crystal, space group, system, theory, remark, result
the reaction Co(CH3CH(CH3)NC(CH2)NCH(CH3)CH3)* → Co* + CH3CH(CH3)NC(CH2)NCH(CH3)CH3* on Si-terminated CoSi2(111), -, -, harmonic transition-state theory on rev-vdW-DF2, this method missed its lab check on barriers; the saddle has no imaginary mode on a rigid slab; DFT didn't follow the whole path; the saddle is mainly another motion than the bond's breaking, "log10 of the forward rate coefficient in s⁻¹ at 200 °C 0.0; log10 of the forward rate coefficient in s⁻¹ at 300 °C 2.3; log10 of the forward rate coefficient in s⁻¹ at 400 °C 4.0; log10 of the reverse rate constant in s⁻¹ at 300 °C, per site at unit coverages 1.3"
wurtzite-structure GaN with 8.33% of its cation sites occupied by Sc, -, "(0001) film at +1% biaxial strain, one quasi-random Ga44Sc4N48 cell", r2SCAN+rVV10, not checked against measurements, a lattice parameter 3.237 Å; c lattice parameter 5.156 Å
gaseous Fe(CO)3(CNMe), -, name: tricarbonyl(methyl isocyanide)iron, ωB97X-D3(BJ), a ground state's spin is unsure, ZPVE 1.939 eV
bare Co(0001) slab, -, "reaction WF6 → WF5* + F*, 0.84 nm² cell", optB88-vdW//r2SCAN+rVV10, not checked against measurements, "reaction energy from the separated reactants to the adsorbed products, with the surface annealed -0.62 eV"
SrAl2Si2, P-3m1, r2SCAN structure, r2SCAN, -, "(ρ₀λ)_a, constant mean free path 113 ×10⁻¹⁶ Ω m²; ρλ along the c axis at constant λ 313 ×10⁻¹⁶ Ω m²; ρλ (constant λ, from direction-averaged σ) 143 ×10⁻¹⁶ Ω m²"
an isolated pair of neutral He and Nb atoms, -, "lowest electronic state found, head-on collision, by centre-of-mass energy", scalar-relativistic PBE0, not checked against measurements, minimum approach distance at an energy of 1000 eV 0.2592 Å; minimum approach distance at an energy of 3000 eV 0.1461 Å
non-crystalline SiOₓ of composition x = 1.5 (Si44O66 cell), -, "reaction Si-O + H2O → Si-OH + H-O of one molecule with one Si-O bond, at one 1.64 Å bond picked for a low transition state, with the attacked Si bonded to 3 O and 1 Si, and the leaving O to 2 Si at an angle of 141° to the bond, at the transition state", r2SCAN+rVV10, the glass is a bond-switching model, Bader charge on the attacked Si atom 2.54 e; atoms-in-molecules (AIM) net charge of the leaving oxygen -1.55 e; Bader charge on the O atom of the molecule -1.40 e; atoms-in-molecules (AIM) net charge of the transferred hydrogen 0.65 e
AlEt3 adsorbed on bare Ni(111), -, "coverage 1.20 per nm², reacted: split into AlC4H10 (on Ni) and C2H5 (on Ni), 1 Al-C bond opened", vdW-DF2, "the same calculation in r2SCAN+rVV10 missed its lab check; counts from the monomer, though the vapour can be largely dimers; other products may be lower", "reactive chemisorption energy, gas-phase reference (negative = exothermic) -1.07 eV"
cleavage of the Ge–H bond in the Ge(SiH3)(OH)2–H cluster model of SiGe by OH⁻ in aqueous solution, -, "3 further explicit waters, etchant at 1 mol/L, associative path", ωB97M-V/SMD//B3LYP-D4, this method missed its lab check, "electronic energy ΔE of the prereaction complex referenced to the free reactants -54.7 kJ/mol; E_el(TS1) − E_el(separated reactants) for Ge–O bond formation with H transfer -32.4 kJ/mol; electronic energy of intermediate 1 (adduct) referenced to the infinitely separated reactants -55.7 kJ/mol; TS2 electronic energy (Ge-H bond breaks, vs. free reactants) 18.7 kJ/mol; E_el(INT2, bond cleaved, new group on the center) − E_el(separated reactants) 12.7 kJ/mol; ΔE(TS3, H transfer) relative to isolated reactants 25.3 kJ/mol"
hexagonal boron nitride, -, As atom occupying a B lattice site (As_{B}), r2SCAN+rVV10, -, "d_min(As–N), q = +2 1.70 Å; distance of the As atom from the lattice site, charge +2 0.83 Å; d_min(As–N), q = +1 1.76 Å; distance of the As atom from the lattice site, charge +1 0.76 Å; d_min(As–N), q = 0 1.81 Å; distance of the As atom from the lattice site, charge 0 0.76 Å"
solid Sn(C12H26N2) (C12H26N2 has SMILES CC([N-]C(C)(C)C)C(C)[N-]C(C)(C)C), -, "molecular crystal, space group P21/c, 8 formula units per primitive cell", rev-vdW-DF2, -, ⟨Sn–N⟩ 2.073 Å; nearest H–H distance between neighbouring molecules 2.13 Å; smallest intermolecular C–H separation 2.70 Å; nearest C–C distance between neighbouring molecules 3.65 Å; nearest Sn–Sn distance between neighbouring molecules 4.01 Å
a Si vacancy with added 3 H near the interface of HfO2/SiO2 on Si0.75Ge0.25(001) strained to Si, -, "3.1 Å into the Si0.75Ge0.25 from interface 1, the upper (001) face of Si0.75Ge0.25 against SiO2", HSE06, one site in one model; the defect moves or rebonds away from this site; an unsure charge correction; not checked against measurements, "passivation reaction energy E_r (products minus reactants) using H2 molecules as the reference, with the Fermi level halfway between the Si0.75Ge0.25 band edges 1.52 eV"
splitting of adsorbed CH2NH into adsorbed CHNH and one hydrogen adatom on the silicon-terminated (10-11) plane of hexagonal MoSi2, -, -, optB88-vdW//rev-vdW-DF2, not checked against measurements, "reaction energy E_rxn, non-interacting separate adsorbates -0.06 eV"
O vacancy in the vicinity of the a-InGaZnO4/a-SiO2 interface, -, "2.2 Å into the amorphous InGaZnO4 from interface 2, total charge 0, reaction: the O vacancy + H2 → 2 H on its cations", HSE06 + transition-state theory with a kT/h prefactor, one path at one site in one model; the products have a lower arrangement; not checked against measurements, "log10 k_r (s⁻¹, ZPE-corrected, T = 125 °C) -2.3; log10 k_r (s⁻¹, ZPE-corrected, T = 400 °C) 4.2"
bare W(110) slab, -, "reaction MoOF4 → MoF4* + O* at a full inhibitor layer of butanethiol (bound by BuSH → C4H9* + S* + ½ H2; 2.7 per nm²), less one molecule per cell,, 1.48 nm² cell", r2SCAN+rVV10, -, Bader charge on the reacting W atom in the transition state 0.50 e; Bader charge on the reacting Mo atom in the transition state 1.62 e; Bader charge on the reacting O atom in the transition state -1.16 e
unsupported (011) nanosheet comprising 12 cationic layers of orthorhombic Pca21-ZrO2, -, "polar axis c, 1×2 cell, with 1 × (O²⁻ added on the positive face and O²⁻ taken off on the negative face) per 76 Å² cell", PBEsol on r2SCAN+rVV10 geometries, "not checked against measurements; rough, as the bare film leaves this phase", (E − E_bare)/N for N charge pairs placed on the film's surfaces 1.880 eV
rhombohedral perovskite lanthanum aluminate, -, "interstitial H (H_{i}), charge +1, C1 symmetry, local vibrational mode: the 2nd highest of 3, a bend or wag of H across its bond to O", HSE06 at r2SCAN's lattice, -, harmonic vibrational wavenumber 1149 cm⁻¹
TiAl3 (titanium trialuminide), "I4/mmm, #139", V_Ti–F complex, PBEsol on rescaled r2SCAN geometries, not checked against measurements, log₁₀ c_v for 50% F trapping at 100 °C (c_v in vacancies per host atom) -23.3; log₁₀ c_v for 50% F trapping at 400 °C (c_v in vacancies per host atom) -13.4; log₁₀ c_v for 50% F trapping at 800 °C (c_v in vacancies per host atom) -8.9
gas-phase ligand exchange Ir(MeCp)(cod) + Al(CH3)3 → Ir(CH3)(cod) + Al(MeCp)(CH3)2, -, "cod: 1,5-cyclooctadiene", ωB97M-V//ωB97X-D3(BJ), "not checked against measurements; the saddle lies below the separated products; part of the path wasn't followed, so the barrier may be higher", "ΔH‡ (298 K, singlet path, vs. separated reactants) 42.9 kJ/mol"
clean m-HfO2(-111), -, "reaction Hf(tfac)* + Htfac(g) → Hf(tfac)2* + H* (on O) (tfac = trifluoroacetylacetonate) at a top Hf atom (originally bonded to 6 O), 1.31 nm² cell", HSE06-D3(BJ)//r2SCAN+rVV10, not checked against measurements; a state may be metastable, energy of reaction for ligand uptake -2.30 eV
the aqueous equilibrium [WO(OH)(H2O)4]²⁺ ⇌ [WO(OH)2(H2O)3]⁺ + H⁺, -, -, ωB97M-V/SMD//B3LYP-D4 with 12 explicit outer waters, this method missed its lab check; the method's mean absolute error on like measurements is 1.6 log units, −log K_a at 25 °C 0.1; standard Gibbs free energy of reaction at 25 °C 0.7 kJ/mol
Sc(C5H5)3 in solid form, -, "molecular crystal, space group P212121, 4 formula units per primitive cell, hypothetical packing copied from the Yb analogue", rev-vdW-DF2, "this method missed its lab check on differences between like compounds; melting and decomposition are ignored; this method overstates metal-organics' vapor pressures, on average over tenfold; this functional's sublimation energies depend on the pseudopotentials", log₁₀(P_sat/Pa) at 25 °C -4.2; log₁₀(P_sat/Pa) at 125 °C 0.7; log₁₀(P_sat/Pa) at 175 °C 2.4; log₁₀(P_sat/Pa) at 225 °C 3.6; T_subl at p_sat = 1 Torr 440 K
Mo(110) (clean surface), -, "C atom (bonded to H and 2 C, and to 3 Mo of the surface) of intact adsorbed Pt(MeCp)Me3, coverage 0.89 per nm²", r2SCAN+rVV10, "partly dissociated, with a bond stretched by over 18%", "d(C–H) 1.14 Å; d_min(C–C) 1.45 Å; d_max(C–C) 1.46 Å; d_min(C_ads–Mo_surf) 2.29 Å; longest adsorbate–surface C–Mo bond 2.66 Å; height along the surface normal, measured from the adsorbate-free slab's topmost heavy atom 1.9 Å"
gaseous GaMe(OtBu), -, name: (tert-butoxo)(methyl)gallium, binary-encounter-Bethe (BEB) theory on Hartree-Fock orbitals with an ωB97M-V threshold, not checked against measurements, Maxwellian EII rate coefficient at kT_e = 2 eV 5.5e-16 m³/s; Maxwellian EII rate coefficient at kT_e = 3 eV 3.6e-15 m³/s; Maxwellian EII rate coefficient at kT_e = 5 eV 2.2e-14 m³/s; Maxwellian EII rate coefficient at kT_e = 10 eV 1.2e-13 m³/s